First-principles data

| compound | space group | system | functional | remark | electron effective mass [m_0] |
|---|---|---|---|---|---|
| K4NiPdAs4 | C2/m | - | PBEsol | doubtful: the gap is so narrow that the bands may be inverted | 0.26 |
| ZrHfTi2O8 | C222 | - | LDA+U | - | 0.80 |
| Al4As3P | Pm | - | PBE | doubtful: the gap is so narrow that the bands may be inverted | 0.17 |
| Ge2SSe | P21/m | - | rVV10 | doubtful | 0.26 |
| arsenous iodide | R-3 | - | PBE+D3(BJ) | doubtful | 0.49 |
| CdTiCl6 | C2 | - | LDA | doubtful | 2.22 |
| ScInSiGeO7 | P1 | - | PBE | - | 0.43 |
| Hf2ZrS4Se2 | C2/m | free-standing 2D crystal, 2 monolayers | vdW-DF-cx | doubtful | 0.45 |
| Mg2CdZn3O6 | R3 | - | RPBE | - | 0.21 |
| WMoS4 | Cm | - | LDA | doubtful | 0.68 |
| Rb4B4Se5S7 | P1 | - | LDA | doubtful | 1.60 |
| Tl2InGaSe4 | I-42m | - | RPBE | - | 0.39 |
| BaSeS | Cc | - | PBE+D3 | - | 0.30 |
| MgZnSiS4 | Imma | - | r2SCAN | - | 0.47 |
| AuBr | P42/ncm | sheet, 2 layers | rev-vdW-DF2 | - | 0.74 |
| 2H-molybdenum(IV) telluride | - | free-standing 2D crystal, 3 monolayers | PBE | - | 0.53 |
| Ag3NbS4 | P-43m | - | PBE | - | 1.34 |
| SnSi5C6 | Pm | - | GFN1-xTB (tight binding) | - | 0.42 |
| In2ScGa2AlN6 | Cm | - | PBEsol | - | 0.20 |
| MgCd2ZnTe2Se2 | P1 | - | PBEsol | - | 0.10 |
| Al4As3PO16 | I-4 | - | LDA | - | 0.67 |
| Al5P2As3 | Cm | - | revPBE+D3(BJ) | doubtful | 0.33 |
| TaNb3N4 | C2 | - | RPBE | doubtful | 0.55 |
| ZrV2O6H2 | P-3m1 | - | PBE+D3(BJ) | - | 1.54 |